{"formula": "amorphous phase of GeSe", "case": "reaction Ge-Ge + H2 → Ge-H + H-Ge of one molecule with one Ge-Ge bond, at one 2.5 Å bond picked for a low product, with the attacked Ge bonded to 3 Se and 1 Ge, and the leaving Ge to 4 Ge at angles of 82°, 107° and 112° to the bond", "xc": "PBE0-D3(BJ) on r2SCAN+rVV10 geometries", "remark": "the same calculation in r2SCAN+rVV10 missed its lab check on reaction energies; a learned potential made the glass", "Δ_rE relative to the infinitely separated molecule and glass, negative if exoergic [eV]": 0.09}